First-principles data

1. LaAs2 [C2/m]: r2SCAN D_calc 6.35 g/cm³, ΔE vs. competing phases 39 meV per atom, cohesive energy 4.42 eV per atom, DOS at the Fermi level 0.22 per eV per atom; vs experiment: LaAs2 (high-temperature LaAs2 type (above 750 C), C2/c): density 6.389 g/cm³ (B2/b setting, gamma = 135.16 deg, X-ray diffraction)
2. orthorhombic Ta4Ni4OsB2 [Cmmm]: PBE D_calc 13.96 g/cm³, ΔE vs. competing phases 21 meV per atom, cohesive energy 7.08 eV per atom, DOS at the Fermi level 0.41 per eV per atom
3. trigonal LuGaBr [P-3m1]: r²SCAN+rVV10 D_calc 7.35 g/cm³, ΔE vs. competing phases 13 meV per atom, cohesive energy 4.32 eV per atom, DOS at the Fermi level 0.12 per eV per atom
4. monoclinic LiCuO2 [P21/c]: r2SCAN D_calc 4.63 g/cm³, cohesive energy 4.01 eV per atom